Computed values

α-cristobalite SiO2(101) with 4.9 single silanols per nm², band of the skeletal bend at CH bonded to two C and Ru (mixed with the antisymmetric Ru-C stretch of CH bonded to two C and Ru; the lower in wavenumber of 2 such; 2 modes per cell) at the reacting site before the step O-Ru(C5H5)* + HCOOH → O-Ru(O2CH)* + CpH (earlier: RuCp2 binds at O-H and loses Cp as CpH), 1.6 nm² cell
functional: rev-vdW-DF2
remark: not checked against measurements
infrared intensity (per cell, field normal to the surface): 1.6 km/mol

hexagonal La2O3 with a bare (0001) surface, surface O atom (bonded to 4 La; 0.9 Å below the adsorbate-free surface's top heavy atom) beside reacted HBr (split into Br (on La) and H (on O)), coverage 0.83 per nm²
functional: r2SCAN+rVV10
remark: other products may be lower
shortest bond length O-La: 2.33 Å
longest bond length O-La: 2.57 Å

amorphous Ga-Zn oxide (Ga:Zn = 1:1), Ga atom (bonded to 4 O at 1.84 to 1.89 Å), defect-free, quenched sample 3
functional: r2SCAN with semicore states
remark: such values missed their lab check; a learned potential made the glass
quadrupole coupling C_Q of ⁷¹Ga: 11.8 MHz

cleavage of SiH3Cl* into SiH2Cl* + H* on a tetragonal MoSi2(112) slab terminated by Si and pre-covered by 4.0 N(CH3)2 per nm², 1.24 nm² cell
functional: r2SCAN+rVV10//rev-vdW-DF2
remark: the same calculation in rev-vdW-DF2 missed its lab check on clean surfaces' barriers; it binds differently on the clean surface
energy of the transition state less that on the clean surface, both relative to the gas: 0.38 eV

amorphous In-Ga oxide (In:Ga = 1:1), O atom (bonded to 2 In and 1 Ga; to 3 In and 1 Ga without the defect; 3.31 Å from the defect) at interstitial H (charge +1; as a hydroxyl; nearest metals Ga at 2.5 Å, In at 2.6 Å, In at 2.9 Å, Ga at 3.1 Å and Ga at 3.2 Å)
functional: r²SCAN
remark: such values missed their lab check; a learned potential made the glass; the sign means little, as η is near 1
quadrupole coupling C_Q of ¹⁷O: -4.11 MHz
field-gradient asymmetry η: 0.92

amorphous InGaZnO4, Ga atom (bonded to 5 O; to 4 O without the defect; 3.21 Å from the defect) at an O vacancy with one H 2.6 Å away (charge -1; as H on metal; the missing O was bonded to 1 In, 1 Ga and 1 Zn; the metals nearest to the vacant site are In at 1.5 Å, Ga at 1.6 Å, Ga at 2.6 Å, Ga at 3.5 Å and Ga at 3.6 Å)
functional: LAK on r2SCAN geometries
remark: such values missed their lab check; a learned potential made the glass; the structure isn't a minimum in HSE06; metals trap two of the electrons, and in HSE06 such forms are almost never as stable as charge +1
quadrupole coupling C_Q of ⁷¹Ga: 12.7 MHz

theta-aluminum oxide in C2/m, (H_i–Ga_Al) defect complex, charge 0, spin 1/2, on the Al site with 4 O at a mean 1.77 Å, about C1 symmetry, nucleus: O with 1 Ga at 1.89 Å and 3 Al at 1.93 to 1.98 Å, 2.28 Å from the atom with the most spin
functional: r2SCAN on HSE06 geometries
remark: this charge is never the stable one; in a test radical the isotropic part was over 25% off the all-electron value
isotropic ¹⁷O hyperfine coupling a: -34.1 MHz
axial ¹⁷O hyperfine coupling b (A∥ = a + 2b): -6.73 MHz

Ti(CH3)Cl3···H2O2 precursor complex on the gas-phase protolysis pathway to Ti(OOH)Cl3 + CH4, singlet
functional: ωB97X-D3(BJ)
Ti-C distance (bond that the reaction breaks): 2.03 Å
Ti-C Mayer bond order (bond that the reaction breaks): 1.20
H-O distance (bond that the reaction breaks): 0.98 Å
H-O Mayer bond order (bond that the reaction breaks): 0.93
Ti-O distance (bond that the reaction forms): 2.30 Å
Ti-O Mayer bond order (bond that the reaction forms): 0.32